Simulation summary

At the DFT-PBE level, TiMo (Cmmm) shows a volume of 15.9 Å³ per atom.